Simulation summary

formula & symmetry & method & formation energy with respect to competing phases [meV/atom] \\
\hline
potassium manganese oxide (K₂MnO₂) & Immm, orthorhombic & r2SCAN meta-GGA & 53 \\
Fe2NbVO6 & R3 & r2SCAN meta-GGA & 44 \\